Formula & Case & Theory & Remark & Result \\
\hline
Cu in place of one Rh atom in the top plane of the Rh(110) surface & - & rev-vdW-DF2 & this method missed its lab check on pure metals & ΔE$_{sub}$ (Cu from Cu(s), Rh to Rh(s)) -0.31 eV; segregation energy relative to the equivalent site 5.2 Å below the surface (negative if this site is favored) -0.61 eV \\
Br_Si defect in the first atomic layer of Si-terminated t-MoSi$_2$(112) & Br relaxes off the site & rev-vdW-DF2 & this method missed its lab check on pure metals; metastable, as the impurity lies lower away from the site & ΔE for host + HBr(g) → host with Br replacing one Si + ½ H$_2$(g) + Si(s) -0.52 eV; segregation energy relative to the equivalent site 4.4 Å below the surface (negative if this site is favored) -4.01 eV \\